Ta3Ru2Rh (P4/mmm, #123) | r2SCAN | real part of the relative permittivity at 633 nm: 7.6 | imaginary part of the dielectric function at 633 nm: 25
Sr2Mg6Ag3 (P-62m, #189) | r2SCAN | real part of the relative permittivity at 633 nm: -16 | imaginary part of the dielectric function at 633 nm: 7.2
YScPd6 (P4/mmm, #123) | r2SCAN | real part of the relative permittivity at 633 nm: 21 | imaginary part of the dielectric function at 633 nm: 17
HfNb2Pd (P4mm, #99) | r2SCAN | real part of the relative permittivity at 633 nm: -7.5 | imaginary part of the dielectric function at 633 nm: 29
Sr8Cu3In4N5 (Immm) | r2SCAN | real part of the relative permittivity at 633 nm: 9.9 | imaginary part of the dielectric function at 633 nm: 12
TiPd3Au4 (Immm) | r2SCAN | real part of the relative permittivity at 633 nm: -11 | imaginary part of the dielectric function at 633 nm: 38
Mg2Ga13 (R-3m, #166) | r2SCAN | real part of the relative permittivity at 633 nm: -17 | imaginary part of the dielectric function at 633 nm: 45
Pd5AgTe (P4/mmm, #123) | r2SCAN | real part of the relative permittivity at 633 nm: -6.7 | imaginary part of the dielectric function at 633 nm: 20
NiZn2Ga (P63/mmc) | r2SCAN | real part of the relative permittivity at 633 nm: 6.8 | imaginary part of the dielectric function at 633 nm: 21
Ag7Au2 (P-31m, #162) | r2SCAN | real part of the relative permittivity at 633 nm: -17 | imaginary part of the dielectric function at 633 nm: 1.8
HfGaGe (Cmcm, #63) | r2SCAN | real part of the relative permittivity at 633 nm: 9.4 | imaginary part of the dielectric function at 633 nm: 20
WMoTeS3 (P3m1, #156) | r2SCAN+rVV10 | real part of the relative permittivity at 633 nm: 17 | imaginary part of the dielectric function at 633 nm: 7.8
Ca2Co2Ir3B4 (Fmmm, #69) | r2SCAN | real part of the relative permittivity at 633 nm: 2.3 | imaginary part of the dielectric function at 633 nm: 17
La2TiRh4Si3 (P-4m2, #115) | r2SCAN | real part of the relative permittivity at 633 nm: 7.3 | imaginary part of the dielectric function at 633 nm: 16
Ta14NbAl (Cmmm) | r2SCAN | real part of the relative permittivity at 633 nm: -7.9 | imaginary part of the dielectric function at 633 nm: 15
Y4NiGa12 (Im-3m) | r2SCAN | real part of the relative permittivity at 633 nm: -6.1 | imaginary part of the dielectric function at 633 nm: 34
Ba2NiZn4 (I4/mmm) | r2SCAN | real part of the relative permittivity at 633 nm: 3.5 | imaginary part of the dielectric function at 633 nm: 11
LaSc2Ru (P4/mmm, #123) | r2SCAN | real part of the relative permittivity at 633 nm: -6.7 | imaginary part of the dielectric function at 633 nm: 21
Nb6Mn5Ru (Immm, #71) | r2SCAN | real part of the relative permittivity at 633 nm: 19 | imaginary part of the dielectric function at 633 nm: 46
Au7In2SnBi2 (C2/m, #12) | r2SCAN | real part of the relative permittivity at 633 nm: -20 | imaginary part of the dielectric function at 633 nm: 19
LaY4Se5 (C2/m, #12) | r2SCAN | real part of the relative permittivity at 633 nm: -4.3 | imaginary part of the dielectric function at 633 nm: 2.7
FePd6Au (P4/mmm, #123) | r2SCAN | real part of the relative permittivity at 633 nm: -15 | imaginary part of the dielectric function at 633 nm: 24
Fe2CoAl (P4mm, #99) | r2SCAN | real part of the relative permittivity at 633 nm: 5.5 | imaginary part of the dielectric function at 633 nm: 27
TiNb2Si6 (C222, #21) | r2SCAN | real part of the relative permittivity at 633 nm: 17 | imaginary part of the dielectric function at 633 nm: 17
Pd3AuB (Pm-3m, #221) | r2SCAN | real part of the relative permittivity at 633 nm: -8.5 | imaginary part of the dielectric function at 633 nm: 28
Y2Pd3AlGe4 (P-4m2, #115) | r2SCAN | real part of the relative permittivity at 633 nm: 2.2 | imaginary part of the dielectric function at 633 nm: 19
La2MgNi3Ge4 (P-4m2, #115) | r2SCAN | real part of the relative permittivity at 633 nm: 2.4 | imaginary part of the dielectric function at 633 nm: 13
Y6PtAs2Te3 (C2/m) | r2SCAN+rVV10 | real part of the relative permittivity at 633 nm: 5.8 | imaginary part of the dielectric function at 633 nm: 4.5
BaMg5Ge2 (Immm, #71) | r2SCAN | real part of the relative permittivity at 633 nm: 11 | imaginary part of the dielectric function at 633 nm: 24
Ti2FeNi9 (P4/mmm, #123) | r2SCAN | real part of the relative permittivity at 633 nm: -5.5 | imaginary part of the dielectric function at 633 nm: 41
La2Pt4Al3Si (P-4m2, #115) | r2SCAN | real part of the relative permittivity at 633 nm: -4.4 | imaginary part of the dielectric function at 633 nm: 11
Hf2NbAl (P4/mmm) | r2SCAN | real part of the relative permittivity at 633 nm: -0.38 | imaginary part of the dielectric function at 633 nm: 23